Simulation summary

Ni_6 supported on hydroxylated α-Al2O3 (0001) with 15.3 bridging OH/nm² (lowest total energy among the structures sampled, no cluster-surface reaction) was studied in r²SCAN+rVV10 (remark: this method missed its lab check; the flat form isn't level), where its energy released per atom when isolated adatoms aggregate into the cluster (positive if exothermic) equals 1.59 eV, its per-atom energy with the bulk metal as zero equals 2.05 eV, its Eb = (E_slab + n E_atom − E_cluster/slab)/n equals 2.80 eV, its energy required to break up into separate 4- and 2-atom clusters on the surface equals 2.48 eV and its energy required to break up into separate 3- and 3-atom clusters on the surface equals 3.52 eV. A Zn atom (bonded to 4 O; 3.95 Å from the defect) at interstitial H (charge -1; as a hydroxyl; nearest metals Zn at 2.5 Å, Ga at 2.9 Å, In at 2.9 Å, Ga at 2.9 Å and In at 3.0 Å) in amorphous In-Ga-Zn oxide (In:Ga:Zn = 3:1:2) was studied in r2SCAN meta-GGA (remark: such values missed their lab check; a learned potential made the glass; it may ionize in a larger cell; metals trap two of the electrons, and in HSE06 such forms are almost never as stable as charge +1; the sign means little, as η is near 1), where its QCC C_Q for Zn-67 equals 13.7 MHz and its quadrupolar asymmetry parameter ηQ equals 0.96. an adsorbed Al adatom on a free-standing pentagonal PdSe2 sheet one layer thick was studied in dielectric-dependent range-separated hybrid r²SCAN, where its lowest-energy charge state for a mid-gap Fermi level equals 0.00 e, its most positive thermodynamically stable charge equals 1 e and its q_min (stable charge states) equals -1 e. Within DFT-LDA, a (001)-stacked superlattice of perovskite-structured SrTiO3 and BaZrO3 (alternating layers 3 and 1 cation planes thick, mechanically free) (remark: not checked against measurements) is found to have an energy measured from the phase-separated perovskites 0.75 SrTiO3 + 0.25 BaZrO3 of 109.2 meV per formula unit. Within B3LYP-D4/C-PCM, the first transition state in the aqueous oxidation of the Si-Ge bond of SiH2(OH)-GeH3 (a cluster model of SiGe) by peracetic acid (3 further explicit waters, etchant at 1 mol/L, multistep oxidation; at this point: Si-O forms and 2 H transfers) is found to have a Si–Ge_LG distance (LG: leaving group) of 2.416 Å, a magnitude of the imaginary wavenumber of 584 1/cm, an internuclear distance of the nascent Si–O bond of 1.979 Å and an angle between the incoming and leaving groups at the reaction center of 90 degrees. Within DFT-LDA, non-polar orthorhombic (Pbcn) HfO2 with Al on 6.25% of the cation sites and Nb on 6.25% of the cation sites (stress-free, one quasi-random Hf28Al2Nb2O64 cell) (remark: not checked against measurements) is found to have a shortest pseudocubic lattice parameter of 4.851 Å, a median of the three pseudocubic lattice parameters of 5.103 Å and a largest of the three pseudocubic cell lengths of 5.596 Å. the gas-phase DI channel e⁻ + SiFClBr → 2e⁻ + SiClBr⁺ + F was studied in CCSD(T)//ωB97X-D3(BJ) (remark: not checked against measurements), where its thermochemical reaction threshold ΔE(0 K) equals 14.06 eV. Within PBEsol ΔSCF on r²SCAN+rVV10 geometries, a C atom (bonded to 3 H and Hf, and to 2 Mo of the surface) of intact adsorbed HfCp2Me2 on Mo(110), with half a layer of O in threefold hollows (2×1) (coverage 0.89 per nm²) (remark: its lab check passed, but had no case like this; at best metastable, as a reacted form is lower) is found to have a C 1s core-level binding energy relative to EF (calibrated against one experimental peak) of 284.57 eV. polar orthorhombic Hf0.5Zr0.5O2 (space group 29) with a cation-site Ge fraction of 6.25% (Hf15Zr15Ge2O64 SQS (one configuration), (001) film strained biaxially by -1%, collective polarization reversal with role reversal of polar and spacer layers) was studied in r2SCAN meta-GGA (remark: not checked against measurements), where its ferroelectric switching energy barrier equals 35.2 meV per formula unit, its end-point energy difference of the switching path (final minus initial) at fixed dopant arrangement equals 0.1 meV per formula unit and its Ps along c (ΔP/2) equals 45.7 μC/cm². Within r²SCAN+rVV10, cation–anion codoped Pca2₁ HfO2 (La on 6.25% of cation sites, F on 3.12% of anion sites) (stress-free, single Hf30La2O62F2 special quasirandom structure, collective polarization reversal through the nonpolar tetragonal intermediate) (remark: the tetragonal structure is distorted) is found to have a mean anion shift relative to the cation sublattice of 0.547 Å and an effective charge per anion over the polarization reversal path of -1.87 e. the breaking of the Sc-O bond in a cluster model of Sc2O3, Sc(OH)2(H2O)-OSc(OH)2(H2O), on reaction with HCl in the aqueous phase (3 additional explicit water molecules, 1 M preassociated etchant, incoming ligand binds to the metal first) was studied in r²SCAN-D4/SMD//B3LYP-D4 (remark: this method missed its lab check; includes the metal's uptake of water; the metal may hold too few waters; forms with a further bridge, which can be much lower, were left out), where its G(reactant complex) − G(separated reactants) at 25 °C equals -97.8 kJ mol⁻¹, its Gibbs free energy of the first transition state (Sc-Cl bond formation) relative to the separated reactants at 25 °C equals -84.0 kJ mol⁻¹, its G(intermediate) − G(separated reactants) at 25 °C (bond intact, new non-aqua ligand on the metal) equals -110.8 kJ mol⁻¹, its Gibbs energy at 25 °C of the second transition state, where the scandium–oxygen bond breaks, referenced to infinitely separated reactants equals -52.4 kJ mol⁻¹ and its relative Gibbs energy of the post-reaction complex (25 °C, separated reactants as zero) equals -81.2 kJ mol⁻¹. An O atom (neighbours Zn at 1.92 Å (which has 4 O), In at 2.05 Å (5 O), In at 2.09 Å (5 O); 3.07 Å from the defect) at an O vacancy (charge +1; the missing O was bonded to 2 In, 1 Ga and 1 Zn; nearest metals Zn at 2.1 Å, In at 2.2 Å, In at 2.3 Å, Ga at 2.5 Å and In at 3.3 Å) in amorphous In-Ga-Zn oxide (In:Ga:Zn = 1:2:1) was studied in LAK on r²SCAN geometries (remark: a learned potential made the glass; this form is never the stable one in HSE06), where its Ns↑ − Ns↓ in the atom's PAW sphere equals 0.004 electrons and its α minus β p-electron population in the atom's PAW sphere equals 0.038 electrons. Within ωB97M-V/SMD//B3LYP-D4, the reaction of the HF2⁻ anion with Si(OH)3–SnH3 (model compound for SiGeSn) that cleaves the Si–Sn linkage in water (3 additional explicit water molecules, 1 M etchant, associative mechanism) (remark: this method missed its lab check) is found to have a relative electronic energy of the pre-reactive complex (separated reactants set to zero) of -62.0 kJ mol⁻¹, a relative electronic energy of TS1 (Si–F bond forming, separated reactants = 0) of -31.7 kJ mol⁻¹, an electronic energy of adduct IM1 with respect to the separated reactants of -47.2 kJ mol⁻¹, an electronic energy ΔE of the second TS (rupture of the Si–Sn bond) measured from the separated reactants of -43.1 kJ mol⁻¹, an electronic energy change from the isolated reactants to the second intermediate (bond cleaved, center bearing a new group) of -91.8 kJ mol⁻¹ and an electronic energy of the third saddle point (H transfer) relative to the separated-reactant limit of -70.5 kJ mol⁻¹. B in an interstitial position in Si (spin magnetic moments of 1 and 0 μB in charge states 0 and -1, respectively) was studied in DD-r²SCAN (remark: one charge is never the lowest (negative U); such barriers missed their lab check, and real ones can be far lower), where its Eb,n (classical, CC diagram, q = 0 before capture) equals 0.02 eV, its Marcus barrier for electron capture in charge state 0 equals 0.01 eV and its Eb (Marcus), hole capture, q = -1 equals 0.35 eV. Within r²SCAN ΔSCF, an O atom (neighbours Zn at 2.08 Å (which has 4 O), Ga at 2.13 Å (4 O), In at 2.16 Å (6 O), In at 2.17 Å (5 O); 2.52 Å from the defect) at interstitial H (charge -1; as H on metal; nearest metals Ga at 1.6 Å, Zn at 1.8 Å, Zn at 2.5 Å, Ga at 2.6 Å and Zn at 2.7 Å) in a-InGaZnO4 (cooling rate 3 K/ps) (remark: not checked against measurements; a learned potential made the glass; usually not the lowest form at this charge; without the cell's charged background, about 0.2 eV higher per unit of positive charge) is found to have an O 1s BE shift vs. mean O BE of the defect-free film of -0.59 eV. An O atom (bonded to 2 Si at 1.59 Å with an angle of 174°; 3.2 Å from the defect's centre; 2.2 Å into the amorphous SiO2 from the interface) at a Si dangling bond (backed by three C) with added F (charge 0; 0.2 Å into the 4H-SiC from the interface) in a stack of SiO2 on 4H-SiC(11-20) was studied in r²SCAN ΔSCF on HSE06 geometries (remark: atoms' shifts narrowly missed their lab check; one small model of the interface), where its oxygen 1s binding energy minus its average over the interior of the amorphous SiO2 lacking the defect equals -0.42 eV. Within r²SCAN+rVV10, a 6-atom Ir cluster on monolayer MoSe2 (lowest heaped or upright form) is found to have a shortest Ir-Ir bond length in the cluster of 2.35 Å, a minimum distance to surface Se atoms of 2.33 Å, a Σq_Bader over the cluster atoms of 0.03 e, a μ_spin(cluster), Hirshfeld of 3.8 μ_B and an adhesion energy relative to the free cluster frozen in its supported geometry (positive = bound) of 4.69 eV. Within transition-state theory on r²SCAN+rVV10, the reaction Mo(cht)(CO)3 → Mo(cht)(CO)2* + CO (Mo(cht)(CO)3 = tricarbonyl(cycloheptatriene)molybdenum) on β-Si3N4(0001) with surface group densities of 6.0 nm⁻² (OH) and 6.0 nm⁻² (NH) (A = 1.50 nm², P = 10 Pa) (remark: this method missed its lab check on sticking probabilities; a higher saddle may lie on the way; the slab has a lower form) is found to have a lg(r_net / s⁻¹) per site, competing pathways excluded, T = 150 °C of -10.1, a lg(r_net / s⁻¹) per site, competing pathways excluded, T = 250 °C of -8.5, a lg(r_net / s⁻¹) per site, competing pathways excluded, T = 350 °C of -7.4 and a lg(r_net / s⁻¹) per site, competing pathways excluded, T = 450 °C of -6.5. aqueous [Co(C4H13N3)(H2O)3]²⁺ (octahedral, quartet, ligand bound by 3 amine N; ligand, in any protonation state: diethylenetriamine) was studied in ωB97M-V/SMD//B3LYP-D4 with no outer waters, where its lowest Wiberg bond order from Co to the ligand's amine N equals 0.20, its highest Wiberg bond order from Co to the ligand's amine N equals 0.22, its smallest Wiberg bond order among the Co–OH2 bonds equals 0.13 and its max. WBI(Co–OH2) equals 0.15. Within PBE0-D3(BJ)//ωB97X-D3(BJ), the entrance-channel complex of the gas-phase SiF4 + AlCl3 → SiClF3 + AlCl2F exchange reaction (S = 0) (remark: not checked against measurements) is found to have an enthalpy change from the free reactants at 298 K of -26.6 kJ mol⁻¹. Within r²SCAN+rVV10, nickel (111) surface, bare before adsorption, with 6.4 × 10¹⁴ Cl atoms/cm² adsorbed (surface unit cell of 0.62 nm²) (remark: from a provisional projection) is found to have a mean chlorine–nickel ICOHP for added chlorine bound to 3 nickel atoms in a face-centered cubic hollow site of -1.53 eV and an average ICOBI-derived bond order between an added Cl atom in an fcc hollow and its 3 bonded Ni neighbors of 0.22. Within PBE0-D3(BJ) on r²SCAN+rVV10 geometries, the reaction Si-Si + HF → Si-F + H-Si of one molecule with one Si-Si bond in hydrogenated amorphous silicon, with 10% H (modelled as H12Si108) (at one 2.49 Å bond picked for a low transition state, with the attacked Si bonded to 4 Si, and the leaving Si to 4 Si at angles of 82°, 111° and 132° to the bond) (remark: the same calculation in r2SCAN+rVV10 missed its lab check on reaction energies; a learned potential made the glass; some cells of the glass have a lower form) is found to have a net reaction energy E_rxn (reference: molecule in vacuum and empty glass matrix, negative values favorable) of -1.59 eV. germanium incorporated at one Si lattice site 4.5 Å beneath the IrSi(011) surface (Si-terminated) (lattice parameters b < a < c) was studied in r²SCAN+rVV10 on rescaled rev-vdW-DF2 geometries (remark: the same calculation in rev-vdW-DF2 missed its lab check on pure metals), where its E_f(Ge_Si) with respect to solid Ge and Si equals 0.85 eV. Within ωB97M-V/C-PCM//B3LYP-D4, the aqueous oxidation of the Si-H bond of Si(OSiH3)3-H (a cluster model of silicon's native oxide) by ClO⁻ (3 additional explicit water molecules, 1 M etchant, stepwise oxidation) (remark: this method missed its lab check) is found to have a G(reactant complex) − G(separated reactants) at 25 °C of 43.4 kJ mol⁻¹, a Gibbs free energy of the first transition state (Si-O bond formation) relative to the separated reactants at 25 °C of 40.5 kJ mol⁻¹, a free energy of the adduct intermediate relative to the isolated reactants at 25 °C of 26.9 kJ mol⁻¹, a Gibbs energy of the second transition state relative to the separated reactants (H-O forms, Si-H breaks and O-Cl breaks, 25 °C) of 68.8 kJ/mol and a relative Gibbs energy of the post-reaction complex (25 °C, separated reactants as zero) of -409.3 kJ mol⁻¹. Within r²SCAN+rVV10//rev-vdW-DF2, RhCl(CO)2 adsorbed on Si-terminated MnP-type RhSi(011) (axes b < a < c) (remark: the same calculation in rev-vdW-DF2 missed its lab check) is found to have an energy of adsorption (negative = exothermic) of -3.83 eV and a formation energy relative to Rh(s), CH4(g), H2O(g), HCl(g) and H2(g) of 1.81 eV. AlF-covered Al-terminated γ-TiAl(110) (1.37 nm² surface supercell) was studied in r²SCAN+rVV10//rev-vdW-DF2 (remark: not checked against measurements; the slab's lower magnetic state isn't used), where its E_ads per adsorbate at 0.7 nm⁻² (average, negative = bound) equals -2.62 eV, its E_ads per adsorbate at 2.2 nm⁻² (average, negative = bound) equals -2.57 eV, its E_ads per adsorbate at 4.4 nm⁻² (average, negative = bound) equals -2.62 eV, its E_ads per adsorbate at 8.8 nm⁻² (average, negative = bound) equals -2.62 eV and its E_ads per adsorbate at 9.5 nm⁻² (average, negative = bound) equals -2.62 eV. Ga on In's site with added H near the interface of amorphous Al2O3 on bixbyite In2O3(001) (3.7 Å into the bixbyite In2O3 from interface 1) was studied in HISS (remark: one site in one model; shallow levels aren't counted), where its thermodynamically stable charge state for all Fermi levels in the gap of bixbyite In2O3 equals 1 e. An In atom (neighbours O at 2.10, 2.18, 2.20 and 2.21 Å; nearest metal In at 3.09 Å; 1.87 Å from the defect) with the most spin in its sphere at an O vacancy (charge +1; the missing O was bonded to 3 In; nearest metals In at 1.9 Å, In at 2.1 Å, In at 2.7 Å, Zn at 3.2 Å and In at 3.6 Å) in amorphous InGaZnO_x (In/Ga/Zn molar ratio 3/1/1) was studied in HSE06 on r²SCAN geometries (remark: a learned potential made the glass; this form is never the stable one in HSE06), where its Ns↑ − Ns↓ in the atom's PAW sphere equals 0.082 electrons, its α minus β p-electron population in the atom's PAW sphere equals 0.074 electrons and its d spin density integrated over the atom's PAW sphere equals 0.008 electrons. the reaction Ru(chd)(CO)3(g) + SiH3CH3(g) → RuSi(s) + chd(g) + 1/6 C6H6(g) + 3 CO(g) + 5/2 H2(g) (chd: 1,3-cyclohexadiene) was studied in ωB97M(2) with measured sublimation enthalpies and rev-vdW-DF2's formation energy of the solid (remark: the same calculation in ωB97M-V missed its lab check), where its heat of reaction at 298 K (ΔH) equals 1.65 eV. the acid dissociation [Ru(OH)(H2O)5]²⁺ ⇌ [Ru(OH)2(H2O)4]⁺ + H⁺ in water was studied in ωB97M-V/SMD//B3LYP-D4 with no outer waters and a literature proton hydration energy (remark: this method missed its lab check; the method's mean absolute error on like measurements is 4.1 log units), where its pKa (25 °C) equals -1.4 and its standard free energy of reaction (ΔG°_r, 25 °C) equals -7.9 kJ mol⁻¹. A freestanding 0.75 nm thick membrane with (100) surface orientation, made of AlRu (space group Pm-3m) (conduction along [010] at 300 K, decomposed by atomic-sphere projection, ordered array of 5.6 hydrogen adatoms per nm² on the upper face of 5 atomic layers ending in aluminum on both sides) was studied in r2SCAN meta-GGA, where its relative contribution of adsorbed hydrogen to the ballistic conductance equals 0.3 %, its relative contribution of atomic layer 1 from the top (aluminum) to the ballistic conductance equals 2.0 %, its relative contribution of atomic layer 2 from the top (ruthenium) to the ballistic conductance equals 63.6 %, its relative contribution of atomic layer 3 from the top (aluminum) to the ballistic conductance equals 1.4 %, its relative contribution of atomic layer 4 from the top (ruthenium) to the ballistic conductance equals 31.3 % and its relative contribution of atomic layer 5 from the top (aluminum) to the ballistic conductance equals 1.3 %. Within PBE0-D3(BJ)//ωB97X-D3(BJ), the gas-phase ion-pair formation e⁻ + SiMe2(NHMe) → SiMe(NHMe)⁺ + CH3⁻ + e⁻ (remark: not checked against measurements) is found to have a thermochemical reaction threshold ΔE(0 K) of 9.80 eV.